First-principles data

compound  symmetry  case  method  result
ordered Ge0.5Si0.5O2  P321  -1.6% biaxial strain in the (0001) plane  PBE  hole mass (harmonic mean over directions) 2.194 m_e; energy relative to the unstrained cell 2.274 meV/atom; mean in-plane stress, positive in tension -1.158 GPa
ordered TaW0.5Mo0.5Se4  Pmm2  +1.2% biaxial strain in the (010) plane  LDA  energy relative to the unstrained cell 3.598 meV/atom; mean in-plane stress, positive in tension 2.356 GPa